Simulation summary

crystal  case  method  remark  core-level Zn 2p3/2 binding-energy shift (relative to the substrate's own line) [eV]
fluorinated wurtzite ZnO(10-10), with 11.9 F per nm²  surface Zn atom (bonded to O and 2 F, and to O of the adsorbate; 0.9 Å below the adsorbate-free surface's top heavy atom; one of 2 alike) beside reacted acetylacetone (enol) (split into C5H7O2 (on Zn) and H (on O)), coverage 0.75 per nm²  PBEsol ΔSCF on r2SCAN+rVV10 geometries  its lab check passed, but had no case like this; the surface is metastable, as it has a lower form; other products may be lower  -0.05